Computed values

- alpha-Al2O3 (R-3c), interstitial P: DD-RSH-CAM (remark: the guest may have taken a host atom's site) distance from the P atom to its nearest neighbour, Al (charge -3) 2.10 Å